Simulation summary

V4O5 [P4_1] / r2SCAN+U (remark: the magnetic order is undecided) / maximum local moment m_max 2.04 μB / magnetisation μ_0M 0.00 T / energy of the lowest non-ferromagnetic order relative to the ferromagnetic state -133 meV per magnetic atom
Mn2Sc2S5 [C2/m] / r2SCAN+rVV10 / maximum local moment m_max 4.29 μB / magnetisation μ_0M 0.00 T / energy of the lowest non-ferromagnetic order relative to the ferromagnetic state -24 meV per magnetic atom
VCrAl [I4mm] / DFT-r2SCAN / maximum local moment m_max 2.07 μB / magnetisation μ_0M 0.00 T
Ti2RuO [P4/nmm] / DFT-r2SCAN / maximum local moment m_max 0.38 μB / magnetisation μ_0M 0.00 T / modulus of the electron spin polarization P(E_F) 0.00 %
SrMgFe4O8 [P2_1] / DFT-HSE06 / maximum local moment m_max 3.74 μB / magnetisation μ_0M 0.00 T / energy of the lowest non-ferromagnetic order relative to the ferromagnetic state -269 meV per magnetic atom
NiNbF8 [P-1] / r2SCAN+U+rVV10 (remark: the magnetic order is undecided) / maximum local moment m_max 0.97 μB / magnetisation μ_0M 0.09 T / energy of the lowest non-ferromagnetic order relative to the ferromagnetic state 0.0 meV per magnetic atom
CuHgF7 [P2_1] / SCAN / maximum local moment m_max 1.16 μB / magnetisation μ_0M 0.00 T / energy of the lowest non-ferromagnetic order relative to the ferromagnetic state -116 meV per magnetic atom
Ga3VO6 [C2/c] / r2SCAN+U / maximum local moment m_max 1.55 μB / magnetisation μ_0M 0.00 T / energy of the lowest non-ferromagnetic order relative to the ferromagnetic state -2 meV per magnetic atom
VO2 [Pbcn] / r2SCAN+U / maximum local moment m_max 0.88 μB / magnetisation μ_0M 0.40 T / modulus of the electron spin polarization P(E_F) 100 % / energy of the lowest non-ferromagnetic order relative to the ferromagnetic state 17.5 meV per magnetic atom
RuReO4 [P-42_1m] / DFT-r2SCAN / maximum local moment m_max 0.55 μB / magnetisation μ_0M 0.00 T / modulus of the electron spin polarization P(E_F) 0.00 % / energy of the lowest non-ferromagnetic order relative to the ferromagnetic state -10 meV per magnetic atom
FeScSe3 [Cmc21] / r2SCAN+rVV10 / maximum local moment m_max 3.47 μB / magnetisation μ_0M 0.00 T / energy of the lowest non-ferromagnetic order relative to the ferromagnetic state -299 meV per magnetic atom
Sc2WMn6 [I4_1/amd] / DFT-PBEsol / maximum local moment m_max 0.66 μB / magnetisation μ_0M 0.36 T / modulus of the electron spin polarization P(E_F) 33 % / energy of the lowest non-ferromagnetic order relative to the ferromagnetic state 9 meV per magnetic atom
Zn2MnSnO6 [Pc] / r2SCAN+U+rVV10 / maximum local moment m_max 2.64 μB / magnetisation μ_0M 0.00 T / energy of the lowest non-ferromagnetic order relative to the ferromagnetic state -2 meV per magnetic atom
TiTcO4 [P2/c] / r2SCAN+U / maximum local moment m_max 1.63 μB / magnetisation μ_0M 0.00 T / energy of the lowest non-ferromagnetic order relative to the ferromagnetic state -57 meV per magnetic atom
K4W2OCl10 [I4/mmm] / r2SCAN+U+rVV10 / maximum local moment m_max 0.84 μB / magnetisation μ_0M 0.00 T / energy of the lowest non-ferromagnetic order relative to the ferromagnetic state -3 meV per magnetic atom
NaLiRuNbO6 [Pc] / DFT-r2SCAN / maximum local moment m_max 1.31 μB / magnetisation μ_0M 0.00 T / energy of the lowest non-ferromagnetic order relative to the ferromagnetic state -119 meV per magnetic atom